Computed values

Compound	System	Method	Remark	Result
non-crystalline In-Zn oxide of metal composition In:Zn = 1:1	O atom (bonded to 2 In and 2 Zn; to 3 In and 1 Zn without the defect; 2.13 Å from the defect) at an O vacancy (charge +2; the missing O was bonded to 2 In and 2 Zn; nearest metals Zn at 2.1 Å, In at 2.3 Å, In at 2.5 Å, Zn at 3.0 Å and Zn at 3.1 Å)	HSE06 on r²SCAN geometries	such values missed their lab check; a learned potential made the glass	¹⁷O quadrupole coupling constant (C_Q) -2.52 MHz
substitutional Al on an Ga site with added H near the amorphous Al2O3/amorphous InGaZnO4 interface	distance from interface 1 into the amorphous InGaZnO4: 6.3 Å	HISS	one site in one model; includes a wider rearrangement of the stack; not checked against measurements	E_bind of H (isolated-atom reference, positive = stable against loss of the atom), EF at the amorphous InGaZnO4 VBM 6.38 eV; hydrogen binding energy (positive when bound, relative to the free atom) for a midgap Fermi level in amorphous InGaZnO4 4.60 eV; energy released on binding a free H atom, with the Fermi level at the conduction-band minimum of amorphous InGaZnO4 2.83 eV
the reaction H2O* → OH* + H* on Si-terminated CoSi2(111) precovered with 5.4 SiCl per nm²	1.12 nm² cell	RPBE//rev-vdW-DF2	any barrier to entering the layer is left out	transition-state energy referenced to the vapor-phase reactant 0.44 eV
hcp Ru (11-24)[1-100] symmetrical tilt grain boundary containing Co	dopant on Ru site, 1.55 dopant atoms/nm²	r2SCAN meta-GGA	the functionals differ on the solute's moment	magnetic moment of the Co solute 1.62 μB